First-principles data

Crystal	System	Method	Remark	Result
product adduct in the gas-phase ligand-exchange reaction of ZnCl2 with AlI3 to give ZnClI and AlClI2	multiplicity: singlet	PBE0-D3(BJ)//ωB97X-D3(BJ)	not checked against measurements	enthalpy at 298 K relative to the separated reactants -157.2 kJ/mol
NH2 adsorbed on amorphous SiO2 with 4.1 OH per nm²	coverage 0.69 per nm², intact	r2SCAN+rVV10	this method missed its lab check; one small patch, and a learned potential made the glass; the surface is metastable, as it has a lower form	adsorption energy (negative if bound) -0.74 eV
bare bixbyite-type Y2O3(111)	reaction Y* + Hhfac(g) → Y(hfac)* + H* (on O) at a top Y atom (originally bonded to 5 O), 1.94 nm^2 surface supercell	r2SCAN+rVV10	not checked against measurements; a state may be metastable	reaction energy of the ligand's uptake -3.72 eV
the gas-phase dissociative ionization e⁻ + CoMe(CO) → CoMe⁺ + CO + 2 e⁻	-	CCSD(T)//ωB97X-D3(BJ)	not checked against measurements; a large triples correction	thermochemical threshold energy at 0 K 9.07 eV
the gas-phase reaction ScCl2(OiPr) → ScCl2 + OiPr	-	a collision-limit estimate on ωB97M(2)//PBE0-D3(BJ)	not checked against measurements	log10 of an upper bound on the high-pressure rate constant in s⁻¹ (200 °C) -37.0; log10 of an upper bound on the high-pressure rate constant in s⁻¹ (300 °C) -27.3; log10 of an upper bound on the high-pressure rate constant in s⁻¹ (400 °C) -20.5
MgO	Se replacing O	r²SCAN	-	Bader charge of the Se atom (defect charge +4) 0.67 e; Bader charge of the Se atom (defect charge +2) -0.93 e; Bader charge of the Se atom (defect charge +1) -1.21 e; Bader charge of the Se atom (defect charge 0) -1.64 e
reduced-density amorphous InGaZnO4 (ρ = 5.24 g cm⁻³)	In atom (bonded to 5 O at 2.02 to 2.19 Å), defect-free, melt-quenched sample 8	HSE06 on r2SCAN geometries	such values missed their lab check, which had only other elements; a learned potential made the glass	quadrupole coupling C_Q of ¹¹⁵In -244 MHz
amorphous ternary oxide containing gallium and zinc in a mole ratio of 1 to 1	Ga atom (bonded to 4 O; 3.24 Å from the defect) at an O vacancy holding one H (charge +1; as H on metal; the missing O was bonded to 1 Ga and 3 Zn; nearest metals Zn at 1.7 Å, Zn at 1.8 Å, Zn at 2.6 Å, Ga at 3.2 Å and Ga at 3.2 Å)	LAK on r2SCAN geometries	such values missed their lab check; a learned potential made the glass; includes a lasting rearrangement of the glass	quadrupole coupling C_Q of ⁷¹Ga 18.7 MHz
ZrF4(100) in the β phase	reaction Zr(hfac)* + 3 F* → Zr vacancy + ZrF3(hfac)(g) at a top Zr atom (originally bonded to 6 F), 1.54 nm^2 surface supercell	rev-vdW-DF2//r2SCAN+rVV10	not checked against measurements	desorption energy of the etch product 2.99 eV
LaF3(0001) slab	reaction La(C2H5)3* → La vacancy + La(C2H5)3(g) at a top La atom (originally bonded to 9 F), 1.33 nm^2 surface supercell	r2SCAN+rVV10	not checked against measurements	desorption energy of the etch product 4.06 eV
loss of H⁻ from gaseous GeHBr2⁻ to give GeBr2	-	ωB97M-V//ωB97X-D3(BJ)	not checked against measurements	dissociation energy at 0 K 3.70 eV
the gas-phase dissociative ionization e⁻ + BH(NH2) → BH + NH2⁺ + 2 e⁻	-	r2SCAN-D4//ωB97X-D3(BJ)	not checked against measurements	thermochemical threshold energy at 0 K 16.50 eV